First-principles data

rev-vdW-DF2 gives N2 adsorbed on the Ru (0001) facet a shortest bond from adsorbate N to surface Ru of 1.98 Å and a N-N bond length within the adsorbate of 1.12 Å.